DFT results

crystal	system	theory	zero-point vibrational contribution to the activation energy out of the adsorbed precursor state [eV]	zero-point vibrational energy (ZPVE) correction to the TS energy, relative to the separated reactants [eV]	zero-point vibrational energy (ZPVE) correction to the adsorption energy of the reactant before it reacts [eV]	ZPE(product) − ZPE(separated reactants) [eV]
clean germanium (001) 2×1 surface under an equibiaxial in-plane strain of −3.0%	reaction SiH2Cl2(g) → SiHCl2* + H* (dissociative adsorption) at the two atoms of one dimer (bare Ge and bare Ge), periodic surface cell, 2.41 nm²	r²SCAN+rVV10	-0.04	-0.03	0.01	0.00